* K2TaNbO6 (space group No. 44): PW91 energy of mixing from KNbO3 and KTaO3 in the Amm2 structure 3.085 meV/atom